With DFT (r2SCAN), we obtain for CaZnSn (P63mc) a lowest principal value of ρe-ph at 300 K from the r2SCAN functional of 31.96 uOhm cm, a ratio of the largest to the smallest principal resistivity calculated with r2SCAN of 1.93, an electrical resistivity due to phonon scattering at 77 K, calculated with Ziman's formula and the r2SCAN functional of 6.78 uOhm cm, a temperature coefficient of resistivity (TCR) due to electron-phonon scattering at 300 K, calculated with r2SCAN of 0.35 % per K, an electron mean free time in the Drude model at 300 K of 47.6 fs and a plasma energy ħω_p (r2SCAN) of 1.64 eV.